compound, system, functional, remark, result
O atom in an interstitial position near the boundary between orthorhombic Hf0.5Zr0.5O2(100) and amorphous Al2O3, "4.1 Å into the amorphous Al2O3 from interface 1, bonded to 3 Al at charge 0, bonded to 3 Al at charge -2, Fermi level at the VBM of orthorhombic Hf0.5Zr0.5O2, against O2 molecules", HISS, one site in one model; the defect moves or rebonds away from this site; not checked against measurements, "ΔEf, charge state 0 0.93 eV"
H_i near the a-SiO2/1L-MoS2 interface, "0.4 Å into the monolayer MoS2 from interface 2, bonded to 1 O at charge +1, bonded to 1 S at charge -1, Fermi level at the VBM of monolayer MoS2, against H2 molecules", r2SCAN+rVV10, one site in one model; includes a wider rearrangement of the stack; not checked against measurements, "ΔEf, charge state +1 -0.17 eV"
CH3CH2O on CO/Ir(111) at a precoverage of 7.8 CO/nm², lateral cell area: 1.03 nm², rev-vdW-DF2, this method missed its lab check on clean surfaces, "formation energy taking CH4(g), H2O(g) and H2(g) as reference states 1.69 eV; ΔE_ads relative to the clean surface (positive = weaker adsorption) 0.21 eV"
PF adsorbate on a Mo/Si-terminated (110) slab of tetragonal MoSi2, -, rev-vdW-DF2, this method missed its lab check, "formation energy taking HF(g), PH3(g) and H2(g) as reference states -1.44 eV"
"H on RuAl(100), Al-terminated and precovered with 16.1 H adatoms/nm²", lateral cell area: 1.61 nm², rev-vdW-DF2, "this method missed its lab check on clean surfaces; the layer rearranges into a higher form than its reference, and a lower one may exist", formation energy relative to H2(g) -0.27 eV
V_N near the HfO2/GaN(0001) interface, "0.9 Å into the GaN from interface 2, the N face, (000-1), of GaN against HfO2, at a site bonded to 3 Ga + 1 Hf, Fermi level at the VBM of GaN, against N2 molecules", HISS, one site in one model; the defect moves or rebonds away from this site; includes a wider rearrangement of the stack; not checked against measurements, "ΔEf, charge state +3 -6.33 eV; ΔEf, charge state +2 -2.85 eV"
interstitial O near the interface of HfO2 on Si(001), "7.1 Å into the amorphous HfO2 from interface 2, the lower (001) face of Si against HfO2, bonded to 2 Hf + 1 O at charge 0, bonded to 3 Hf at charge -2, Fermi level at the VBM of Si, against O2 molecules", r²SCAN, one site in one model; not checked against measurements, "ΔEf, charge state 0 1.06 eV"
CH3CH2O on PF3/Ru(0001) at a precoverage of 2.9 PF3/nm², lateral cell area: 1.02 nm², optB88-vdW//rev-vdW-DF2, the same calculation in rev-vdW-DF2 missed its lab check on clean surfaces, "formation energy taking CH4(g), H2O(g) and H2(g) as reference states 0.51 eV; ΔE_ads relative to the clean surface (positive = weaker adsorption) -0.11 eV"
CH2CHCHC adsorbate on a Si/Ti-terminated (131) slab of C54-type TiSi2 (bulk axes a < b < c), -, r2SCAN+rVV10//rev-vdW-DF2, the same calculation in rev-vdW-DF2 missed its lab check, ΔE_form (ref. CH4(g) and H2(g)) 3.83 eV
Si/Ti-terminated Ti5Si3(0001) with adsorbed CH2CHCC, -, rev-vdW-DF2, this method missed its lab check; the program warned about an electronic state, ΔE_form (ref. CH4(g) and H2(g)) 3.13 eV
N(CH3)2 on Al3Ti(110) with Al termination and an C precoverage of 8.6 per nm², lateral cell area: 1.4 nm², rev-vdW-DF2, this method missed its lab check on clean surfaces; the surface itself rearranges; the layer rearranges into a lower form than its reference; the layer has a lower arrangement that the search missed; may include a further rebuilding of the surface, "formation energy taking CH4(g), NH3(g) and H2(g) as reference states -0.41 eV; ΔE_ads relative to the clean surface (positive = weaker adsorption) -1.17 eV"
adsorbed SiH3 on Mo(321) with preadsorbed Cl at 7.2 atoms/nm², lateral cell area: 1.11 nm², rev-vdW-DF2, this method missed its lab check on clean surfaces, ΔE_form (ref. SiH4(g) and H2(g)) -1.80 eV; ΔE_ads relative to the clean surface (positive = weaker adsorption) 0.64 eV
ZrI2 on the Al-terminated (110) surface of D0₂₃ ZrAl3, -, rev-vdW-DF2, this method missed its lab check, "energy of formation from Zr(s), HI(g) and H2(g) -4.13 eV"
W_Si near the SiO2/Si3N4 interface, "1.2 Å into the amorphous SiO2 from interface 2, at a site bonded to 1 N + 3 O, Fermi level at the VBM of amorphous Si3N4, against bcc W and Si", r²SCAN, one site in one model; includes a wider rearrangement of the stack; not converged with the cell's size; not checked against measurements, "ΔEf, charge state -2 9.79 eV"
interstitial Si near the interface of HfO2/SiO2 on Si(001), "2.6 Å into the amorphous SiO2 from interface 1, the upper (001) face of Si against SiO2, bonded to 2 O at charge +2, bonded to 1 O + 2 Si at charge -2, Fermi level at the VBM of Si, against Si", HSE, one site in one model; not checked against measurements, "ΔEf, charge state +1 2.56 eV"
CHCHCCHCH2CHC_ads on platinum (111), -, optB88-vdW//rev-vdW-DF2, the same calculation in rev-vdW-DF2 missed its lab check, ΔE_form (ref. CH4(g) and H2(g)) 6.53 eV
hydrogen atom adsorbed on Al/Ir-terminated IrAl (110) at a CH3 precoverage of 7.8 per nm², lateral cell area: 1.02 nm², RPBE//rev-vdW-DF2, the same calculation in rev-vdW-DF2 missed its lab check on clean surfaces, formation energy relative to H2(g) -0.22 eV; ΔE_ads relative to the clean surface (positive = weaker adsorption) 0.30 eV
SiH2CH3 adsorbed on Ni-terminated δ-Ni2Si(100) (axes b < a < c) precovered with 22.9 Ni per nm², lateral cell area: 1.05 nm², rev-vdW-DF2, this method missed its lab check on clean surfaces, "formation energy taking CH4(g), SiH4(g) and H2(g) as reference states -2.16 eV; ΔE_ads relative to the clean surface (positive = weaker adsorption) -0.42 eV"
AlHCl adsorbed on Al-terminated Ni2Al3(10-11), -, optB88-vdW//rev-vdW-DF2, the same calculation in rev-vdW-DF2 missed its lab check, formation energy relative to Al(s) and HCl(g) -2.22 eV
O_i in a-In2O3, "site hosting a peroxide (O–O) dimer at q = 0, O neighbours In at 2.21, 2.42 Å and O neighbours In at 2.25, 2.32, 2.56 Å, n-type limit with EF at the CBM, O chemical potential from ½O2", HISS, "a learned potential made the glass; not checked against measurements, and a related check on crystals missed; one site in one model", ΔEf (charge 0) 0.74 eV; ΔEf (charge -2) -1.89 eV
NiCpN adsorbed on Al-terminated NiAl(100), -, RPBE//rev-vdW-DF2, the same calculation in rev-vdW-DF2 missed its lab check, "E_form using solid Ni and CH4, NH3 and H2 gases as references 6.01 eV"
interstitial O in amorphous In-Ga-Zn oxide (In:Ga:Zn = 5:1:6), "at a site where it rests at charge 0 as a peroxide ion, with O bonded to Zn at 1.97 Å, Zn at 1.99 Å, and O bonded to In at 2.15 Å, In at 2.24 Å, Fermi level at the conduction band minimum, against ½O2", HISS, "a learned potential made the glass; not checked against measurements, and a related check on crystals missed; one site in one model; includes a lasting rearrangement of the glass", ΔEf (charge -2) -1.34 eV
atomic Si adsorbed on Al/Cu-terminated θ-CuAl2(101), -, optB88-vdW//rev-vdW-DF2, the same calculation in rev-vdW-DF2 missed its lab check, ΔE_form (ref. SiH4(g) and H2(g)) 0.11 eV
S-on-O substitution near the interface between an amorphous Al2O3 overlayer and a MoS2 monolayer, "3.6 Å into the amorphous Al2O3 from interface 1, at a site bonded to 3 Al, Fermi level at the VBM of monolayer MoS2, against orthorhombic S8 and O2 molecules", HSE06+D3(BJ), one site in one model; not checked against measurements, "ΔEf, charge state 0 3.86 eV"
C on Si's site near the interface of SiO2 on the polar faces of 4H-SiC, "0.9 Å into the amorphous SiO2 from interface 2, the C face, (000-1), of 4H-SiC against SiO2, at a site bonded to 1 C + 3 O, Fermi level at the VBM of 4H-SiC, against graphite and Si", HISS, one site in one model; not checked against measurements, "ΔEf, charge state 0 5.26 eV; ΔEf, charge state -1 10.84 eV; ΔEf, charge state -2 15.16 eV"
interstitial O2 molecule in amorphous In-Ga-Zn oxide (In:Ga:Zn = 2:1:3), "at a site beside a void where it rests at charge 0 as a triplet O2 molecule, with O bonded to Zn at 2.36 Å, Zn at 2.43 Å, and O bonded to Zn at 2.20 Å, Fermi level at the conduction band minimum, against O2 gas", HSE, "a learned potential made the glass; not checked against measurements, and a related check on crystals missed; without dispersion; one site in one model", ΔEf (charge -1) 1.46 eV
"interstitial H near the HfO2/InAs(001) interface, the InAs being In-terminated", "1.8 Å into the InAs from interface 1, the upper cation-terminated (001) face of InAs against HfO2, bonded to 1 O at charge +1, bonded to 1 In at charge -1, Fermi level at the VBM of InAs, against H2 molecules", HSE, one site in one model; its depth differs with its charge; not checked against measurements, "ΔEf, charge state +1 -0.88 eV"
missing O atom near the interface of amorphous La2O3 with amorphous SiO2, "in a-La2O3 2.9 Å from interface 2, at a site bound to 4 La, Fermi energy at the a-La2O3 valence-band edge, against the isolated O2 molecule", r²SCAN, one site in one model; includes a wider rearrangement of the stack; the carrier is trapped on other atoms nearby; not converged with the cell's size; not checked against measurements, "ΔEf, charge state +1 2.65 eV"
H_i near the interfaces of the ZrO2/SiO2/Si(001) stack, "1.4 Å into the amorphous ZrO2 from interface 3, the second interface of SiO2 with ZrO2, bonded to 1 O at charge +1, bonded to 2 Zr at charge -1, Fermi level at the VBM of Si, against H2 molecules", r²SCAN, one site in one model; not checked against measurements, "ΔEf, charge state +1 -0.09 eV"
interstitial O atom near the interface of an Al2O3 layer on Si(001), "0.5 Å into the amorphous Al2O3 from interface 2, the lower (001) face of Si against Al2O3, bonded to 2 Si at charge 0, bonded to 3 Al at charge -2, Fermi level at the VBM of Si, against O2 molecules", r²SCAN, one site in one model; includes a wider rearrangement of the stack; the defect moves or rebonds away from this site; not converged with the cell's size; its depth differs with its charge; not checked against measurements, "ΔEf, charge state -2 -1.76 eV"
O atom in an interstitial position near the boundary between orthorhombic Hf0.5Zr0.5O2(100) and amorphous SiO2, "0.4 Å into the orthorhombic Hf0.5Zr0.5O2 from interface 1, bonded to 1 Hf + 2 O at charge +2, bonded to 1 Hf + 1 Si + 1 Zr at charge -2, Fermi level at the VBM of orthorhombic Hf0.5Zr0.5O2, against O2 molecules", r²SCAN, one site in one model; not checked against measurements, "ΔEf, charge state +2 -0.03 eV"
cyclo[C(CH3)(SiH2)CHCHCHCH] adsorbed on Si-terminated ZrSi2(021) (axes c < a < b), -, r2SCAN+rVV10//rev-vdW-DF2, the same calculation in rev-vdW-DF2 missed its lab check, "formation energy taking CH4(g), SiH4(g) and H2(g) as reference states 5.64 eV"